First-principles data

| Crystal | Space group | System | Functional | Remark | Result |
|---|---|---|---|---|---|
| CaIrO3 | Pnma | - | DFT (PBEsol) | - | enthalpy of formation -1.75 eV/atom |
| HfSbTe | Immm | (100) surface, 9.6 Å film | r2SCAN+rVV10 | doubtful: it includes the strain energy of another functional's geometry | specific surface energy 1.26 J m-2 |
| SrHfO3 | Cmcm | Re substituting for Sr (8-fold site), 1 in 8 | DFT (r2SCAN) | - | total spin moment per cell 3 μ_B; highest spin magnetic moment among all atomic sites 1.657 μ_B |
| Mg2PdAu8 | C2/m | - | DFT (r2SCAN) | - | shortest interatomic distance 2.801 Å |